First-principles data

unpassivated Ge(100) p(2×2) surface with buckled dimers, reaction AlCl3 → AlCl2* + Cl* (dissociative adsorption), 1.28 nm² supercell | transition-state theory on r2SCAN+rVV10 (remark: this method missed its lab check on barriers; the saddle may be that of another motion) | common logarithm of the rate constant in s⁻¹ for the adsorbed reactant to cross the barrier at 100 °C 5.4 | common logarithm of the rate constant in s⁻¹ for the adsorbed reactant to cross the barrier at 200 °C 7.0 | common logarithm of the rate constant in s⁻¹ for the adsorbed reactant to cross the barrier at 300 °C 8.0 | common logarithm of the rate constant in s⁻¹ for the adsorbed reactant to cross the barrier at 400 °C 8.7
(010)-oriented β-Ga2O3 with a hydroxylated surface, 5.8 terminal and 5.8 bridge-bonded OH per nm², reaction O-H* + SnCl4 → O-SnCl3* + HCl (first ligand exchange), 1.37 nm² supercell | transition-state theory on r2SCAN+rVV10 (remark: this method missed its lab check on barriers; the products lie above the transition state) | common logarithm of the rate constant in s⁻¹ for the adsorbed reactant to cross the barrier at 100 °C -4.2 | common logarithm of the rate constant in s⁻¹ for the adsorbed reactant to cross the barrier at 200 °C -0.7 | common logarithm of the rate constant in s⁻¹ for the adsorbed reactant to cross the barrier at 300 °C 1.6 | common logarithm of the rate constant in s⁻¹ for the adsorbed reactant to cross the barrier at 400 °C 3.2
OH-terminated 4H-SiC(0001) (one OH per surface Si), reaction O-H* + Ti(NMe2)4 → O-Ti(NMe2)3* + HNMe2 (first ligand exchange), 0.98 nm² supercell | transition-state theory on rev-vdW-DF2//r2SCAN+rVV10 (remark: r2SCAN+rVV10 missed its lab check on barriers; on the hexagonally stacked one of this polytype's two terraces) | common logarithm of the rate constant in s⁻¹ for the adsorbed reactant to cross the barrier at 100 °C 11.2 | common logarithm of the rate constant in s⁻¹ for the adsorbed reactant to cross the barrier at 200 °C 11.4 | common logarithm of the rate constant in s⁻¹ for the adsorbed reactant to cross the barrier at 300 °C 11.6 | common logarithm of the rate constant in s⁻¹ for the adsorbed reactant to cross the barrier at 400 °C 11.7
hydroxylated α-cristobalite SiO2(101) (single silanols, 4.9 OH/nm²), reaction O-Nb(OEt)4* + H2O → O-Nb(OH)(OEt)3* + EtOH (co-reactant's ligand exchange; following O-H* + Nb(OEt)5 → O-Nb(OEt)4* + EtOH; the grafted Nb is bonded to one O and one OH of the surface), cell area 1.63 nm² | transition-state theory on rev-vdW-DF2//r2SCAN+rVV10 (remark: r2SCAN+rVV10 missed its lab check on barriers; the products lie above the transition state) | lg(k/s⁻¹) for passage over the barrier from the adsorbed state at 100 °C 9.8 | lg(k/s⁻¹) for passage over the barrier from the adsorbed state at 200 °C 10.4 | lg(k/s⁻¹) for passage over the barrier from the adsorbed state at 300 °C 10.7 | lg(k/s⁻¹) for passage over the barrier from the adsorbed state at 400 °C 11.0